Simulation summary

We ran strained cells' levels (r2SCAN, without spin-orbit coupling) on orthorhombic GaY₃O₆ in Cmc2₁, #36 and found that its electrons' deformation potential is 2.4 eV.
When ilmenite SnCdO₃ in R-3, #148 is calculated with strained cells' levels (r2SCAN, without spin-orbit coupling), the electrons' deformation potential is 5.8 eV.
We ran strained cells' levels (r2SCAN, without spin-orbit coupling) on trigonal Bi₂Sr₂Te₅ in P-3m1, #164 and found that its electrons' deformation potential is 3.2 eV.
When Cu2TiSe3 in C2/m is calculated with strained cells' levels (r2SCAN, without spin-orbit coupling), the electrons' deformation potential is 1.2 eV.